First-principles data

| compound | space group | case | functional | remark | isotropic hfcc a(³¹P) [MHz] | ³¹P dipolar HFC A_dip (A∥ = A_iso + 2A_dip) [MHz] |
|---|---|---|---|---|---|---|
| zinc-blende GaP | F-43m | Cd on Ga's site next to Mg on Ga's site, charge -1, spin 1/2, about Cs symmetry, nucleus: P with 2 Ga at 2.30 to 2.31 Å, 1 Mg at 2.49 Å and 1 Cd at 2.52 Å, with the most spin | DD-PBE0 on HSE06 geometries | the isotropic part lacks core polarization | 43.2 | 106 |